{"formula": "In4Ga3BP8", "sg": "No. 3", "xc": "HSE06", "computed largest E_g near the Fermi energy [eV]": 1.593, "computed electronic gap between occupied and empty levels [eV]": 1.593}
{"formula": "Cs3KV4N8", "sg": "No. 115", "xc": "MACE-MPA-0 (machine-learned potential)", "enthalpy of formation [eV/atom]": -0.8}
{"formula": "Cu3PSSe3", "sg": "No. 8", "xc": "HSE06", "computed largest E_g near the Fermi energy [eV]": 1.474, "computed electronic gap between occupied and empty levels [eV]": 1.474}
{"formula": "Ni2CuTeS5", "sg": "No. 8", "xc": "rVV10", "density of states N(E) averaged over approximately E_F ± 0.4 eV [states/eV per atom]": 0.605}
{"formula": "Sn3Si5", "sg": "No. 156", "case": "Al on the Si site (site 4 of 5), 5% Al substitution", "xc": "PBEsol", "density of states N(E) averaged over approximately E_F ± 0.4 eV [states/eV per atom]": 0.163}
{"formula": "GeTiTe3", "case": "I substituting for Te in a sheet, 1 in 24", "xc": "r²SCAN", "remark": "doubtful: the cells may be in different spin or electronic states, so their differences needn't come from the stated change", "ΔE_sub [eV]": 0.7}
{"formula": "RhCu2", "sg": "P-3m1", "case": "(0001) surface, 12.5 Å film", "xc": "r²SCAN", "average distance from each atom to its closest neighbor [angstrom]": 2.566, "extent of the slab's atomic coordinates along the surface normal [angstrom]": 10.51, "shortest interatomic distance [angstrom]": 2.500}
{"formula": "Ga3PAs2(110) slab", "sg": "No. 20", "case": "thickness t = 5.3 Å", "xc": "r²SCAN", "remark": "doubtful: the cells may differ in a second way, such as a distortion that only some of them made, so their differences needn't come from the stated change", "conduction band minimum below the vacuum level [eV]": 3.5}
{"formula": "PbCdBr2I2", "sg": "C2/m", "case": "sheet, 4 layers", "xc": "PET-MAD-S 1.6+D3(BJ) (machine-learned potential)", "cleavage energy E_cl [J m-2]": 0.2}
{"formula": "MgZnSi2P4", "sg": "No. 82", "case": "Se on the P site, substitution level 1/16", "xc": "r²SCAN", "ΔE_sub [eV]": 0.8}
{"formula": "Mg3Pt12Ge", "sg": "No. 123", "case": "neutral Mg-on-Pt antisite (site 3 of 5), supercell of 32 atoms", "xc": "r²SCAN", "density of states N(E) averaged over approximately E_F ± 0.4 eV [states/eV per atom]": 0.608}
{"formula": "Au4In5Sn3", "sg": "No. 121", "case": "Hg on the In site (site 3 of 3), 20% Hg substitution", "xc": "PBEsol", "density of states N(E) averaged over approximately E_F ± 0.4 eV [states/eV per atom]": 0.323}
{"formula": "Rh4Co5", "sg": "I4/mmm", "case": "(100) surface, 7.7 Å film", "xc": "HSE06", "remark": "doubtful: the run may have ended in a false, metastable or unconverged electronic or spin state", "net spin moment [μB per atom]": 1.6}
{"formula": "Ti5In4Al", "sg": "No. 123", "xc": "LDA", "remark": "doubtful: it includes the strain energy of another functional's geometry", "enthalpy of formation [eV/atom]": -0.3}
{"formula": "NiCN2", "sg": "Cmcm", "case": "P substituting for N, 1 in 16", "xc": "vdW-DF2", "remark": "doubtful: it includes the strain energy of another functional's geometry", "ΔE_sub [eV]": 1.6}
{"formula": "Nb5Ir4Pd(101) slab", "sg": "No. 123", "case": "thickness t = 8.4 Å", "xc": "PBEsol", "density of states N(E) averaged over approximately E_F ± 0.2 eV [states/eV per atom]": 0.878}